1. trigonal Se: PBE0 (remark: of the electrons alone, at long wavelengths) n 2.29, birefringence Δn 0.755 [experiment: refractive index 2.79 (single crystal, at 1060 nm, in the basal plane, 293 K), size of the birefringence 1.04 (trigonal)]
2. inverse spinel CuFe₂O₄ in Imma, orthorhombic: r²SCAN+D4 total magnetic moment per atom 0.1 μB per atom [experiment: CuFe2O4 (spinel, Fd-3m): saturation moment per atom 0.186 μB (from saturation magnetisation)]
3. GaNTi₂ in P6₃/mmc, hexagonal: DFT (PBE) bulk modulus B_0 158 GPa [experiment: bulk modulus 189 GPa (anvil cell compression)]
4. Cs₂O₄S in Pnma, orthorhombic: BEEF-vdW formation energy -1.9 eV per atom [experiment: formation enthalpy -339.38 kcal/mol (298 K)]